Within r2SCAN, rhombohedral VMnCo₄Si₂ [R3̄m, No. 166] is found to have an average interband contribution to Im(ε) in the 800–2500 nm range of 20.
Within r2SCAN, tetragonal YCo₂SiP [I4mm, No. 107] is found to have an average interband contribution to Im(ε) in the 800–2500 nm range of 23.